We ran RPBE on r²SCAN geometries on one impact of a neutral 50 eV Ar atom on SiO2(101) (α-cristobalite), 4.9 nm⁻² single silanols + 2.5 nm⁻² added HF (normal incidence at 0 K, aimed 0.1 Å off the highest Si, the path missing an F 0.4 Å above the top by 0.65 Å and an Si 1.1 Å below the top by 0.10 Å) (remark: not checked against measurements; a longer run might end differently; an atom too slow to escape was removed all the same; one trajectory, not a mean) and found that its lasting change in total energy on going from the undisturbed target and free incident particle to the relaxed target plus any departed particles at rest is 4.84 eV.
We ran r²SCAN+rVV10 on r²SCAN geometries on one impact of a neutral 50 eV Ar atom on p(2×2) asymmetric-dimer model of clean Si(100) (incident at 30° from the normal, on a line that passes 0.69 Å from Si at the top and 1.27 Å from Si 1.4 Å below the top, slab at 0 K) (remark: not checked against measurements; not converged with the k-mesh; one trajectory, not a mean) and found that its lasting change in total energy on going from the undisturbed target and free incident particle to the relaxed target plus any departed particles at rest is 9.04 eV.
We ran PBEsol on r²SCAN geometries on one impact of a neutral 25 eV Ar atom on hydroxylated monoclinic HfO2(-111), with 2.3 terminal OH and 2.3 bridging OH per nm², after adding 6.1 HF per nm² (θ = 0°, impact point 0.1 Å from the uppermost Hf atom, impact parameters 1.56 Å and 1.62 Å to two H atoms at +0.9 Å and +0.8 Å relative to the top, Ts = 0 K) (remark: not checked against measurements; a longer run might end differently; one trajectory, not a mean) and found that its lasting change in total energy on going from the undisturbed target and free incident particle to the relaxed target plus any departed particles at rest is 4.08 eV.